A15 Nb<sub>3</sub>Ge, neutral H<sub>i</sub> defect, Ge-rich environment, 32 atoms per supercell / GGA-PBEsol / formation energy: -0.42 eV
HfZrGe2O8 in I-4, neutral O interstitial, 24-atom cell, from the pure elements / SevenNet-0+D3(BJ) (machine-learned potential) / formation energy: 2.13 eV
tetragonal LaFeSi in #129, neutral Fe<sub>i</sub> defect, 24-atom cell, chemical potentials of the pure elements / DFT-LDA (remark: doubtful: it includes the strain energy of another functional's geometry) / formation energy: 1.18 eV
Mg4ZnO5 in C2/m, neutral O vacancy (next to 6 Mg), 30-atom cell, from the pure elements / SevenNet-0 (machine-learned potential) / formation energy: 7.40 eV
Hf<sub>2</sub>ZrSeS<sub>5</sub>, neutral Va<sub>S</sub> defect (site 1 of 3) in a sheet, 36-atom cell, chemical potentials of the pure elements / GGA-PBE (remark: doubtful: it includes the strain energy of another functional's geometry) / formation energy: 3.26 eV
Nb2AlC MAX phase in P63/mmc, neutral Al vacancy, under -0.75% of biaxial strain in the (0001) plane (on the ordered crystal's own axes), 32-atom cell, from the pure elements / PET-OMAD-S (machine-learned potential) / formation energy: 2.72 eV
SnSiC2 in P63mc, neutral Si vacancy, 32-atom cell, from the pure elements / PET-OMat-S (machine-learned potential) (remark: doubtful: the cell, or its vacuum, may be too small for this result) / formation energy: 5.69 eV
trigonal InAl<sub>5</sub>As<sub>6</sub> in #156, neutral Va<sub>Al</sub> defect (site 3 of 5), 48-atom cell, chemical potentials of the pure elements / GGA-PBEsol / formation energy: 3.80 eV
tetragonal Al<sub>2</sub>Cd in #139, neutral Va<sub>Cd</sub> defect, Cd-rich environment, 27 atoms per supercell / PET-MAD-S 1.6 (machine-learned potential) / formation energy: 0.22 eV
cubic ZnCdAl<sub>4</sub>O<sub>8</sub> in #216, neutral H<sub>i</sub> defect, 28-atom cell, chemical potentials of the pure elements / SevenNet-0 (machine-learned potential) / formation energy: 1.85 eV
orthorhombic YAlSi in #63, neutral Va<sub>Si</sub> defect, 36-atom cell, chemical potentials of the pure elements / GGA-PBEsol / formation energy: 1.65 eV
rhombohedral InGa<sub>3</sub>AlP<sub>5</sub> in #160, neutral Va<sub>P</sub> defect (site 3 of 5), 40-atom cell, chemical potentials of the pure elements / r2SCAN meta-GGA / formation energy: 4.31 eV
trigonal ordered Ga<sub>0.5</sub>Al<sub>0.5</sub>P in #156, neutral Ga<sub>i</sub> defect, 36-atom cell, chemical potentials of the pure elements / GGA-PBEsol / formation energy: 2.57 eV
orthorhombic Rb<sub>2</sub>K<sub>3</sub>Ba<sub>3</sub> in #51, neutral Va<sub>Rb</sub> defect (14-fold site), 32-atom cell, chemical potentials of the pure elements / SevenNet-l3i5 (machine-learned potential) (remark: doubtful: it relaxed to a cell whose proportions differ from the given one's by over 8%) / formation energy: -0.03 eV
zinc-blende InP in F-43m, neutral P-on-In antisite, 32-atom cell, In-rich / rVV10 (remark: doubtful: it includes the strain energy of another functional's geometry) / formation energy: 2.38 eV
tetragonal La<sub>2</sub>BiO<sub>2</sub> in #139, neutral H<sub>i</sub> defect, 25-atom cell, chemical potentials of the pure elements / GGA-PBEsol / formation energy: 0.22 eV